Within PBEsol, GaAlInYO₆ [R3, no. 146] is found to have a bulk modulus B_0 of 163 GPa.
Ta₂ZrSi₆ [C222, no. 21] was studied in MACE-MPA-0 (machine-learned potential), where its bulk modulus B_0 equals 209 GPa.
InAlSc₂O₆ [R3, no. 146] was studied in PBE, where its bulk modulus B_0 equals 176 GPa.
NbVTaTe₆ [Cm, no. 8] was studied in MACE-MPA-0 (machine-learned potential), where its bulk modulus B_0 equals 33 GPa.
Within SevenNet-l3i5 (machine-learned potential), Al8As7Sb [C2] is found to have a bulk modulus B_0 of 62 GPa.
Within PET-OMat-S (machine-learned potential), CrMo₃N₄ [P-3m1, no. 164] is found to have a bulk modulus B_0 of 317 GPa.
Ba2PbAs2 [Cmc21] was studied in PBEsol, where its bulk modulus B_0 equals 33 GPa.
Hg2Zn3S4Se [R3m] was studied in Stillinger-Weber (force field), where its bulk modulus B_0 equals 81 GPa.
Within PBEsol, CdZn₂Mg₃S₃Se₃ [P31m, no. 157] is found to have a bulk modulus B_0 of 59 GPa.
Within MACE-MPA-0 (machine-learned potential), NiCo₃Rh [Imm2, no. 44] is found to have a bulk modulus B_0 of 207 GPa.
Within LDA, Si₃C₅ [P-43m, no. 215] is found to have a bulk modulus B_0 of 256 GPa.
Rh2NiPtPb8 [P422] was studied in PET-OMat-S (machine-learned potential), where its bulk modulus B_0 equals 70 GPa.